Calculated properties

crystal; space group; theory; remark; ω_max(Γ) [cm⁻¹]
Ru₃HfN₄; Pm3̄m; GGA-PBEsol; without LO-TO splitting; 472